formula & space group & system & functional & remark & energy of formation [eV] \\
\hline
GaZnAlO4 & #160 & Va_O (q = 0) (next to 1 Ga and 3 Zn), 28-atom supercell, referenced to the pure elements & GGA-PBE & doubtful: it includes the strain energy of another functional's geometry & 3.06 \\
NbMo2CN2 & #156 & Va_Mo (q = 0) (next to 6 N), 24-atom supercell, referenced to the pure elements & GGA-PBE & - & 1.67 \\
Al3V3N8 & #6 & Va_N (q = 0) (site 5 of 8), 28-atom supercell, referenced to the pure elements & DFT-LDA & doubtful: it includes the strain energy of another functional's geometry & 3.19 \\
rock-salt cadmium(II) oxide & - & Va_O (q = 0), supercell size: 32 atoms, chemical potential limit: O-rich & SevenNet-0 (machine-learned potential) & - & 3.08 \\
Ag6InSn & #25 & Va_Sn (q = 0), 32-atom supercell, referenced to the pure elements & RPBE & doubtful: it includes the strain energy of another functional's geometry & -0.83 \\
WMo2Si6 & #21 & Va_Si (q = 0) (next to 2 Mo, 5 Si and 3 W), 36-atom supercell, referenced to the pure elements & PET-MAD-S 1.6 (machine-learned potential) & - & 0.55 \\
Li16Nb2N8O & #148 & Va_Li (q = 0) (next to 5 Li and 4 N), 27-atom supercell, referenced to the pure elements & GGA-PBE & - & 2.62 \\
Hf3P2 & #62 & Va_Hf (q = 0) (site 1 of 3), supercell size: 40 atoms, chemical potential limit: Hf-rich & GGA-PBEsol & - & 3.08 \\
In3GaAl2P6 & #156 & Va_P (q = 0) (site 3 of 6), 36-atom supercell, referenced to the pure elements & GGA-PBE & doubtful: it includes the strain energy of another functional's geometry & 1.87 \\
TiGeO4 & #113 & O_i (q = 0), 24-atom supercell, referenced to the pure elements & MACE-MPA-0 (machine-learned potential) & - & 2.12 \\
Ti3Se4Te2 & P-3m1 & neutral Se vacancy (site 1 of 2), 36-atom cell, from the pure elements & DFT-LDA & doubtful: it includes the strain energy of another functional's geometry & 2.91 \\
Sr2ScVO6 & I4/m & neutral Sc-on-Sr antisite, 30-atom cell, from the pure elements & GGA-PBE & - & -0.46 \\
epsilon-FeSi-type nickel monosilicide & - & Va_Si (q = 0), supercell size: 32 atoms, chemical potential limit: Ni-rich & WC & doubtful: it includes the strain energy of another functional's geometry & -1.20 \\
AlB4N3P2 & #8 & Va_N (q = 0) (site 2 of 3), 30-atom supercell, referenced to the pure elements & GGA-PBEsol & - & 4.13 \\
ordered Sc0.75Al0.25N & #139 & Va_N (q = 0) (next to 1 Al and 5 Sc), 32-atom supercell, referenced to the pure elements & GGA-PBE & - & 3.44 \\
HfSTe & P3m1 & neutral Hf vacancy, 27-atom cell, from the pure elements & PET-OMAD-S (machine-learned potential) & doubtful: it includes the strain energy of another functional's geometry & 4.63 \\